interstitial W in amorphous Si4O5N2, charge state +1, ground-state site in each structural model, averaged over models; r²SCAN (remark: a learned potential made the glass); Bader charge of W 1.18 e; net spin moment 3 μB
bare W(110), surface W atom (bonded to 10 W, and to P of the adsorbate; 0.1 Å above the adsorbate-free surface's top heavy atom) beside intact adsorbed PH3, coverage 0.88 per nm²; r2SCAN on r2SCAN+rVV10 geometries (remark: at best metastable, as a reacted form is lower); Bader charge of W (ground state) 0.09 e; Bader charge of W (with the core hole, counting its charge) -0.53 e